Calculated properties

HSE06 gives CuGa2AsSe2 in I-4m2, no. 119 a calculated lowest direct bandgap of 0.89 eV.
r2SCAN predicts that the (100) surface of chalcopyrite BeSnP2 has an ionization potential (IP) of 5.50 eV.
r2SCAN predicts that Zr3O in P6322 has an electrical resistivity of a square nanowire 8 nm wide at 300 K (r2SCAN, with any SOC correction) of 72.5 uOhm cm, a Drude momentum relaxation time of electrons at 300 K in r2SCAN, with any spin-orbit coupling correction included of 7.3 fs, a phonon contribution to the electrical resistivity at 77 K (Ziman formula) of 16.84 uOhm cm, a Drude plasma frequency from r2SCAN, SOC-corrected where applicable of 2.44 eV, a relative increase in electron-phonon resistivity with temperature at 300 K in r²SCAN (spin-orbit correction included, if any) of 0.369 % per K and a maximum-to-minimum directional resistivity ratio from r2SCAN with any spin-orbit coupling correction of 2.72.
full matrix elements in PBEsol, on HSE06's bands gives AgAl2SbTe2 in I-4m2 (carriers: holes) a hole mobility calculated with full matrix elements of 430 cm²/Vs.